DFT-LDA gives the (11-20) surface of AlB2-type HfB2 [P6/mmm] (7.8 Å film) (remark: doubtful: it includes the strain energy of another functional's geometry) a specific surface energy of 4.3 J/m^2.